MgAgCuIn in F-43m, Au substituting for In, 1 in 8
functional: DFT-r2SCAN
density of states within about 0.4 eV of the Fermi energy: 0.215 states/eV per atom

HfNbRh6 in P-6m2, #187
functional: DFT-HSE06
density of states within about 0.4 eV of the Fermi energy: 0.618 states/eV per atom

HgBi2 in P-3m1, (10-10) surface, 7.8 Å film
functional: DFT-HSE06
remark: doubtful
density of states within about 0.2 eV of the Fermi energy: 0.419 states/eV per atom

CrV2MoN4 in P3m1, #156, (11-20) surface plane, 6.8 Å film
functional: DFT-HSE06
density of states within about 0.2 eV of the Fermi energy: 0.400 states/eV per atom

PbSnSSe in P2_1/m, #11
functional: DFT-HSE06
calculated lowest direct bandgap: 0.949 eV

KScSeS in C2/m
functional: DFT-r2SCAN
average distance from Se to its 3 nearest neighbors: 2.723 Å

V5Pt4Ni in P4/mmm, (101) surface, 5.3 Å film
functional: DFT-r2SCAN
surface energy: 2.5 J m-2

SrNiH6 in R-3m, #166, (11-20) surface plane, 11.6 Å film
functional: DFT-HSE06
calculated lowest direct bandgap: 2.912 eV

Mg3PdCu in Cmcm, #63, neutral antisite Cu on the Mg sublattice (site 2 of 3), 30-atom cell
functional: OFR2
density of states within about 0.4 eV of the Fermi energy: 0.340 states/eV per atom

Ba2In2O5 in C2/m, #12
functional: DFT-PBEsol
Debye temperature ΘD from the average sound velocity: 312.9 K

HfNbSn in I4/mmm, #139
functional: BEEF-vdW
remark: doubtful: it includes the strain energy of another functional's geometry
ΔEf: -0.2 eV/atom

BaMg2As2 in I4/mmm, #139, neutral interstitial Li atom, 45-atom cell, from the pure elements
functional: PET-OMat-S (machine-learned potential)
formation enthalpy: 0.7 eV

geikielite (MgTiO3), Cr dopant on a Mg site, 1 in 14
functional: DFT-HSE06
calculated widest gap in the density of states around EF: 2.466 eV
net spin magnetic moment per cell: 4 μB
largest local spin magnetic moment μ_spin: 3.318 μB
experiment: undoped MgTiO3 (R-3): band gap 3.7 eV (298 K)

HfTaNiSi2 in C2/m, (010) surface, 5.7 Å film
functional: DFT-r2SCAN
avg. NN distance rNN: 2.411 Å
film thickness measured between the outermost atomic centers: 4.296 Å
shortest interatomic contact: 2.157 Å

BaLaAuTe3 in Cmcm, #63, neutral missing Au atom, 36-atom cell, from the pure elements
functional: DFT-HSE06
remark: doubtful: it includes the strain energy of another functional's geometry
formation enthalpy: 1.3 eV

Lu2TiO5 in P21/m, neutral Ti interstitial, 32-atom cell
functional: DFT-r2SCAN
calculated widest gap in the density of states around EF: 2.580 eV
calculated occupied-unoccupied gap: 0.000 eV

ordered W0.5Mo0.5GeSi in Amm2, #38, (010) surface plane, 6.9 Å film
functional: DFT-PBEsol
remark: doubtful
density of states within about 0.2 eV of the Fermi energy: 0.690 states/eV per atom

ordered Sn0.25Si0.75 in Cm, #8, neutral antisite Si on the Sn sublattice, 40-atom cell, Sn-rich
functional: PET-OMat-S (machine-learned potential)
formation enthalpy: -0.7 eV

Sc4CoNi3 in P4/mmm, #123
functional: DFT-PBEsol
ΔEf: -0.5 eV/atom

RhAg2Zn5 in I4/mmm
functional: N12
density of states within about 0.2 eV of the Fermi energy: 0.300 states/eV per atom

ScPd2Cu, slab cut parallel to the (100) plane, about 10 Å thick ({110} on the underlying tetragonal axes)
functional: DFT-PBEsol
density of states within about 0.2 eV of the Fermi energy: 0.438 states/eV per atom

CsSbF4 in C2, #5, (100) surface plane, 11.3 Å film
functional: HSE03
calculated electronic band gap: 5.4 eV

ordered MgS0.5Te0.5 in I-42d, #122
functional: DFT-HSE06
unit-cell parameter a: 6.074 Å
cell length c: 11.99 Å
volumetric mass density: 3.127 g/cm^3
avg. NN distance rNN: 2.552 Å
shortest interatomic contact: 2.475 Å

RbAgO2 in C2/c, (100) surface, 16.3 Å film
functional: HISS
remark: doubtful: it includes the strain energy of another functional's geometry
surface energy: 0.5 J m-2

Ni2AlP in P21/c, (010) surface, 8.2 Å film
functional: DFT-HSE06
E_vac − EF: 4.7 eV

AgAuPdSn in P3m1, #156
functional: DFT-PBEsol
remark: without LO-TO splitting
highest optical phonon frequency at Γ: 199 1/cm

ordered Cd0.25Zn0.75S0.75Se0.25 in Cm, #8, (010) surface plane, 7.8 Å film
functional: DFT-HSE06
CBM depth below vacuum: 3.4 eV

ordered PbS0.8Te0.2 in Immm, #71, (010) surface plane, 12.1 Å film
functional: DFT-HSE06
calculated electronic band gap: 1.7 eV

FeCuO3 in R-3, (0001) surface, 18.2 Å film
functional: DFT-r2SCAN
remark: not the ground state
largest local spin magnetic moment μ_spin: 1.996 μB

Hf2ZrS2Se4, neutral missing Hf atom in a sheet, 27-atom cell, from the pure elements
functional: DFT-HSE06
remark: doubtful: it includes the strain energy of another functional's geometry
formation enthalpy: 8.5 eV

Y4NbN5 in I4, #79, (110) surface plane, 10.6 Å film
functional: DFT-HSE06
calculated electronic band gap: 0.0 eV

Cd3ZnS2Se2 in Amm2, (010) surface, 10.5 Å film
functional: TASK
IP: 5.3 eV